Relaxed structures from a DFT study of atomic N adsorbed on fluorinated bixbyite Y2O3(111), with 9.3 F per nm²

They can include metastable forms and reference structures, such as a clean host or a free molecule. Learned potentials proposed many of the starting structures, and made any amorphous part.

A slab (F18NO63Y48, net moment 1 μB), relaxed in r2SCAN+rVV10 with the first 40 atoms held:
130
Lattice="14.9658 0 0 -7.4829 12.9608 0 0 0 25" pbc="T T F"
O -0.028 6.558 5
O -1.793 9.699 5
O 1.81 9.658 5.001
O 3.585 6.307 5.317
O -3.818 6.697 5.316
O 0.222 12.912 5.317
O 9.199 3.11 5.449
O 7.665 6.412 5.45
O 10.955 0.029 5.457
O 5.573 3.434 5.451
O 2.027 3.454 5.459
O 9.457 9.473 5.458
Y 7.277 2.026 5.811
Y 9.565 5.29 5.811
Y 5.596 5.64 5.811
Y -0.003 8.639 5.75
Y -1.866 5.791 5.893
Y 3.393 8.45 5.894
Y -1.538 11.675 5.894
Y 11.103 2.109 6.04
Y 3.754 2.286 6.041
Y 1.62 5.535 6.039
Y 7.582 8.562 6.041
Y -3.504 8.785 6.039
Y 1.873 11.597 6.039
Y 0.318 2.337 6.259
Y -5.621 11.512 6.259
Y 5.294 12.068 6.259
O 1.976 0.774 6.368
O 13.301 1.325 6.368
O 7.161 10.857 6.368
O 5.379 0.816 6.641
O 11.563 4.25 6.64
O 5.496 7.889 6.642
O -0.355 4.382 6.806
O 3.86 10.463 6.805
O -3.515 11.072 6.805
O -1.696 7.598 7.076
O 1.743 7.694 7.076
O -0.058 10.624 7.076
O 7.547 2.287 7.984
O 5.675 5.307 7.973
O 9.226 5.396 7.98
O 11.056 1.893 8.206
O 3.576 2.447 8.216
O 7.795 8.619 8.21
O 2.05 12.116 8.338
O 0.317 2.212 8.426
O 1.98 5.154 8.352
O -4.037 8.645 8.351
O -5.743 11.548 8.419
O 5.399 12.135 8.421
Y 2.065 0.866 8.848
Y 11.044 4.177 8.833
Y 5.818 7.446 8.82
Y 7.194 10.737 8.832
Y 5.586 1.323 8.908
Y 13.175 1.367 8.871
Y 0.003 4.362 9.021
Y -3.709 10.757 8.994
Y 3.689 10.784 8.991
Y 9.124 1.189 9.112
Y 3.935 4.466 9.134
Y 9.363 7.297 9.128
Y 7.486 4.314 9.152
Y 1.85 7.298 9.197
Y -2.101 7.699 9.197
Y 0.239 10.921 9.187
O -3.511 12.895 9.611
O 7.257 0.041 9.746
O -1.979 3.478 9.701
O -0.197 6.546 9.702
O 1.919 9.539 9.701
O 5.462 9.509 9.668
O -1.726 9.85 9.685
F 7.477 12.955 9.662
O 11.286 6.222 9.843
O 3.915 6.675 9.825
O 5.681 3.293 9.905
O 9.343 3.311 9.957
O 7.42 6.412 9.962
O 12.949 0.989 11.161
O 1.901 1.17 11.154
O 7.581 10.728 11.17
O 0.204 4.222 11.293
O -3.928 10.687 11.312
O 3.772 11.017 11.291
O 9.45 0.942 11.367
O 3.571 4.275 11.391
O 9.376 7.728 11.37
O 1.819 7.476 11.497
O -1.955 7.676 11.501
O 0.104 10.847 11.501
O 5.567 1.142 11.555
F 5.668 7.578 11.621
O 7.482 4.279 11.697
F 11.192 4.253 11.7
Y 3.732 0.017 11.812
Y 5.614 9.824 11.824
Y 0.026 0.012 11.851
Y -0.065 6.457 11.944
Y 1.907 9.696 11.949
Y -1.837 9.8 11.933
Y 7.408 0.024 11.968
Y -1.755 3.167 11.976
Y 5.529 3.246 12.05
Y 3.65 6.427 12.02
Y -3.736 6.569 12.024
Y 9.288 3.129 12.093
Y 7.557 6.426 12.091
Y 11.237 0.005 12.256
Y 9.324 9.75 12.256
Y 1.808 3.188 12.403
F -1.89 5.39 12.877
F 3.818 8.734 12.906
O -0.071 1.882 13.029
F -0.004 8.659 13.022
F -1.991 11.84 12.979
F 5.761 11.851 13.011
F -5.707 11.973 13.027
F 11.277 2.129 13.138
F 5.503 5.478 13.073
F 9.43 5.527 13.095
F 7.424 8.712 13.112
F 7.633 1.996 13.177
F 3.654 2.101 13.191
F 1.898 5.425 13.19
F -3.843 8.661 13.228
F 2.039 11.803 13.231
N -0.143 3.093 13.729
